Simulation summary

Task: estimate the WC result for monoclinic CN₂NbTa₂ (Pm).
Answer: D(E) averaged from about 0.2 eV below to about 0.2 eV above EF 0.225 states/eV per atom

Q: What does DFT (PBE) give for B2 RuSc (Pm-3m) (at 4 GPa)?
A: The D(E) averaged from about 0.2 eV below to about 0.2 eV above EF is 0.914 states/eV per atom and the average vF is 5.175 10⁵ m/s.